{"formula": "regular C-C bond with added H and OH near the interface of SiO2 on the polar faces of 4H-SiC (model 4)", "case": "1.1 Å into the 4H-SiC from interface 1, the Si face, (0001), of 4H-SiC against SiO2", "xc": "r²SCAN", "remark": "one site in one model; a lower structure may be missing; the passivant doesn't stay bonded at the defect; the defect moves or rebonds away from this site; its depth differs with its charge; the same calculation in HSE06 missed its lab check", "transition level above valence band of 4H-SiC (0/-1) [eV]": 1.51, "transition level above valence band of 4H-SiC (-1/-2) [eV]": 2.31}